{"formula": "Ag2GeS3", "sg": "P21/c", "xc": "DD-RSH-CAM with spin-orbit coupling", "calculated difference between the lowest direct and fundamental band gaps (E_dir − Eg) in DD-RSH-CAM [eV]": 0.19}
{"formula": "tetragonal Se2SrZn", "sg": "I-42d", "xc": "G0W0 with spin-orbit coupling", "calculated bandgap energy [eV]": 2.66}
{"formula": "(3 1 -1)-oriented monoclinic C3Nb2Ti2 surface", "sg": "C2/m", "xc": "the study of adsorption in HSE06+D4 (starting from r2SCAN's structures)", "Cl* adsorption energy ΔE_ads (hybrid DFT, HSE06+D4) [eV]": -2.49}
{"formula": "AlF6LiSr (LiSAF)", "xc": "hybrid DFT (HSE06)", "calculated bandgap energy [eV]": 9.84, "experiment": "optical gap 10.4 eV (optical absorption edge)"}
{"formula": "(0 0 1)-oriented monoclinic OSb31Si16Zn16 surface", "sg": "C2", "xc": "DFT (r2SCAN)", "surface energy γ [J/m^2]": 0.61}
{"formula": "(3 3 1)-oriented antifluorite PRh2 surface", "xc": "DFT (r2SCAN)", "WF [eV]": 4.68}
{"formula": "wurtzite-kesterite Cu2S4SnZn", "xc": "hybrid DFT (HSE06)", "calculated bandgap energy [eV]": 1.37}
{"formula": "ilmenite-type CuO3V", "sg": "R-3", "xc": "DFT (r2SCAN)", "mass per unit volume [g/cc]": 5.47, "energy relative to competing phases [meV atom⁻¹]": -4, "cohesive energy [eV/atom]": 5.33}